Simulation summary

vdW-DF2 predicts that BaLaZn2Si2 (P-3m1) has a density of states within about 0.4 eV of the Fermi level of 0.524 states/eV per atom.
LDA gives HfZrZn4 (F-43m) a density of states within about 0.4 eV of the Fermi level of 0.958 states/eV per atom.
r²SCAN+SOC gives a neutral Sb-on-As antisite in In4N2AsSb (Pmm2) (32-atom cell) a density of states within about 0.4 eV of the Fermi level of 0.223 states/eV per atom.
r²SCAN predicts that MgZrRuRh (P4mm) has a density of states within about 0.4 eV of the Fermi level of 0.440 states/eV per atom.
r²SCAN+rVV10 predicts that a Pb-for-Mn substitution in tetragonal AgCu2MnSe4 (I-42m) (site fraction 1/4) has a density of states within about 0.4 eV of the Fermi level of 0.637 states/eV per atom, a spin polarisation near the Fermi level of 17.56 %, a net spin moment of the cell of 7.338 μB and a largest spin moment on one atom of 3.921 μB.
r²SCAN predicts that Pb substituting for V in C15 TaV2 (Fd-3m) (1 in 16) has a density of states within about 0.4 eV of the Fermi level of 0.857 states/eV per atom.
r²SCAN predicts that a neutral Hf antisite on the Sn site in orthorhombic HfZrSn (Pnma) (24-atom supercell) has a density of states within about 0.4 eV of the Fermi level of 0.766 states/eV per atom.
r²SCAN predicts that a Ga-for-Al substitution (next to 8 Al, 4 Co, 1 Cu and 1 Ru) in tetragonal RuCo3CuAl3 (P4mm) (site fraction 1/12) has a density of states within about 0.4 eV of the Fermi level of 0.565 states/eV per atom, a spin polarisation near the Fermi level of -39.51 %, a net spin moment of the cell of 17.38 μB and a largest spin moment on one atom of 2.002 μB.
r²SCAN+SOC predicts that a neutral Ga antisite on the La site in tetragonal La2AuGa7 (P-4m2) (30-atom supercell) has a density of states within about 0.4 eV of the Fermi level of 0.295 states/eV per atom.
PBEsol predicts that monoclinic Hf4Nb3C7 (C2/m) has a density of states within about 0.4 eV of the Fermi level of 0.275 states/eV per atom.
r²SCAN+rVV10 predicts that Ir substituting for Pt (11-fold site) in Pt5SnP (P4/mmm) (1 in 20) has a density of states within about 0.4 eV of the Fermi level of 0.308 states/eV per atom.
HSE06 predicts that hexagonal tricopper germanide (Cu3Ge) (P6_3/mmc) has a density of states within about 0.4 eV of the Fermi level of 0.222 states/eV per atom.
HSE06 predicts that orthorhombic EuZnIn (Imm2) has a density of states within about 0.4 eV of the Fermi level of 0.332 states/eV per atom, a spin polarisation near the Fermi level of 23.30 %, a largest spin moment on one atom of 7.044 μB and an energy of mixing from EuIn2 and EuZn2 in the Imma structure of -36.37 meV/atom.
HSE06 predicts that an As-for-N substitution (next to 1 Ta and 5 Zr) in monoclinic Zr5TaN6 (Pm) (site fraction 1/12) has a density of states within about 0.4 eV of the Fermi level of 0.269 states/eV per atom.
LDA predicts that Ti2Rh (I4/mmm) has a density of states within about 0.4 eV of the Fermi level of 0.678 states/eV per atom.
r²SCAN gives a Sb-for-Bi substitution in tetragonal La2Sc2Bi2P (I4/mmm) (site fraction 1/10) a density of states within about 0.4 eV of the Fermi level of 0.860 states/eV per atom.
HISS gives trigonal HfV8Mo3 (P3m1) a density of states within about 0.4 eV of the Fermi level of 0.404 states/eV per atom.
LDA gives a Mn-for-Cu substitution (site 1 of 3) in hexagonal Co3AgCu3 (P6_3mc) (16.7% Mn-doped) a density of states within about 0.4 eV of the Fermi level of 0.852 states/eV per atom, a spin polarisation near the Fermi level of -34.33 %, a net spin moment of the cell of 7.929 μB and a largest spin moment on one atom of 1.665 μB.
GAM gives a Pb-for-Si substitution in orthorhombic platinum monosilicide (6.25% Pb-doped) a density of states within about 0.4 eV of the Fermi level of 0.264 states/eV per atom.
WC gives a neutral vacancy on the Al sublattice (site 3 of 3) in tetragonal SrGa2Al6 (P4/mmm) (36-atom supercell) (remark: doubtful) a density of states within about 0.4 eV of the Fermi level of 0.402 states/eV per atom.
r²SCAN predicts that a Hf-for-Y substitution in trigonal YScIr (P31m) (site fraction 1/9) has a density of states within about 0.4 eV of the Fermi level of 0.920 states/eV per atom.
PBEsol predicts that a neutral Sr interstitial in tetragonal Sr2MgIn7 (P-4m2) (40-atom supercell) has a density of states within about 0.4 eV of the Fermi level of 0.358 states/eV per atom.
HSE06 predicts that a Ga-for-Sn substitution in tetragonal Au3SnSb2 (I4/mmm) (site fraction 1/5) has a density of states within about 0.4 eV of the Fermi level of 0.377 states/eV per atom.
AM05 gives a Ru-for-Mo substitution in monoclinic molybdenum monoboride (MoB) (C2/c) (site fraction 1/14) a density of states within about 0.4 eV of the Fermi level of 0.452 states/eV per atom.
HISS gives perovskite LaNiO3 (R-3c) a density of states within about 0.4 eV of the Fermi level of 0.084 states/eV per atom, a spin polarisation near the Fermi level of 100 % and a largest spin moment on one atom of 1.270 μB.
PBEsol predicts that orthorhombic Ru5AuGa6 (Immm) has a density of states within about 0.4 eV of the Fermi level of 0.502 states/eV per atom, a shear modulus (Hill average) of 92.81 GPa, a Young's modulus (Hill average) of 242.9 GPa, a Poisson's ratio (Hill average) of 0.308, a longitudinal speed of sound in a polycrystal of 5.440 km/s and a transverse speed of sound in a polycrystal of 2.863 km/s.
r²SCAN gives a neutral O interstitial in MgRuAs (Pnma) (24-atom cell) a density of states within about 0.4 eV of the Fermi level of 0.394 states/eV per atom.
r²SCAN predicts that orthorhombic Ag2SbTe2Se (Cmc2_1) has a density of states within about 0.4 eV of the Fermi level of 0.643 states/eV per atom.
LDA gives a neutral Ti antisite on the Ni site (site 4 of 4) in tetragonal TiNi9Sb2 (P4/mmm) (48-atom supercell) a density of states within about 0.4 eV of the Fermi level of 0.715 states/eV per atom.
PBEsol+SOC gives an Y-for-Zr substitution in tetragonal dizirconium silicide (Zr2Si) (I4/mcm) (25% Y-doped) a density of states within about 0.4 eV of the Fermi level of 0.943 states/eV per atom.
rMS-RPBEl gives tetragonal ScPd5In2 (I4/mmm) a density of states within about 0.4 eV of the Fermi level of 0.320 states/eV per atom.
PBEsol predicts that rhombohedral AuCu5Sn6 (R-3) has a density of states within about 0.4 eV of the Fermi level of 0.330 states/eV per atom.